* orthorhombic GeSi3TiZr (C2221, orthorhombic), neutral vacancy on the silicon sublattice (10-fold site), 36-atom supercell: GGA-PBEsol N(E) within ~0.4 eV of E_F 0.440 states/eV per atom
* tetragonal CaNRhSi (P4/nmm, tetragonal), neutral vacancy on the silicon sublattice, 32-atom supercell: optPBE-vdW N(E) within ~0.4 eV of E_F 0.233 states/eV per atom
* orthorhombic Ir3PtSi4Y2 (C222, orthorhombic), arsenic-on-silicon substitution (site 3 of 3), sublattice concentration 1/12: r²SCAN+SOC N(E) within ~0.4 eV of E_F 0.417 states/eV per atom
* LaAl (Cmcm), Cd substituting for Al (4-fold site), 12.5% Cd: GGA-PBEsol N(E) within ~0.4 eV of E_F 0.712 states/eV per atom
* Zr2Ir3In2 (R-3m): vdW-DF3-opt1 N(E) within ~0.4 eV of E_F 0.375 states/eV per atom
* hexagonal Ag5La (P6/mmm, hexagonal): HSE06 hybrid DFT N(E) within ~0.4 eV of E_F 0.498 states/eV per atom
* orthorhombic BN2Ti4 (Cmcm, orthorhombic), neutral vacancy on the nitrogen sublattice, 42-atom supercell: r2SCAN meta-GGA N(E) within ~0.4 eV of E_F 0.470 states/eV per atom
* monoclinic Ag10In3Sb2Sn (Pm, monoclinic): r2SCAN meta-GGA N(E) within ~0.4 eV of E_F 0.300 states/eV per atom